{"compound": "AlCl* → Al* + Cl* on Rh(100)", "method": "harmonic transition-state theory on optB88-vdW//rev-vdW-DF2", "remark": "the same calculation in rev-vdW-DF2 missed its lab check on barriers", "log₁₀ of the forward rate constant k_f (s⁻¹) at 200 °C": 4.4, "log₁₀ of the forward rate constant k_f (s⁻¹) at 300 °C": 5.7, "log₁₀ of the forward rate constant k_f (s⁻¹) at 400 °C": 6.7, "log10 of the reverse rate coefficient in s⁻¹ per surface site at 300 °C, for unit coverages of the reacting species": 7.7, "log10 of the reactive sticking coefficient at 300 °C": 0.0}